Calculated properties

bare ruthenium(0001) versus amorphous SiO$_2$, OH coverage 4.1 nm⁻², initial uptake of WF6 with no inhibitor, precursor supplied at 10 Pa / transition-state theory on r2SCAN+rVV10 (no better than guessing on published processes) (remark: this method missed its lab check on sticking probabilities; first steps on ideal surfaces, not a film's selectivity; one patch of a glass that a learned potential made; the limits are for a further step that takes 1 s or no time; the slab has a lower form; this approach missed its lab check on selectivity; uptake on Ru(0001) may be too high) / log10 uptake-rate ratio, Ru(0001) over SiO$_2$, at 250 °C (lower bound) 3.2 / log10 uptake-rate ratio, Ru(0001) over SiO$_2$, at 400 °C (lower bound) 0.0 / log10 uptake-rate ratio, Ru(0001) over SiO$_2$, at 550 °C (lower bound) -2.1 / upper limit of log10 of the uptake rate on Ru(0001) over that on SiO$_2$ at 250 °C 4.8 / upper limit of log10 of the uptake rate on Ru(0001) over that on SiO$_2$ at 400 °C 4.9 / upper limit of log10 of the uptake rate on Ru(0001) over that on SiO$_2$ at 550 °C 4.8
monoclinic IGZO (InGaZnO$_4$) (P2/m), N–vacancy complex ($\mathrm{N_{O}}$–$\mathrm{V_{O}}$), Ga and Zn ordered in rows, charge +1, on the O site with 2 Ga at 1.88 to 2.15 Å and 2 Zn at 1.97 Å, atom: O with 2 Ga at 1.91 to 1.98 Å and 2 Zn at 2.06 to 2.12 Å, 2.5 Å from the defect / PBEsol ΔSCF on r2SCAN geometries (remark: such values missed their lab check) / ΔE$_B$(O 1s) relative to the same site in the perfect lattice 0.70 eV / O 1s core-level binding energy shift relative to the average over O sites in the perfect crystal 0.96 eV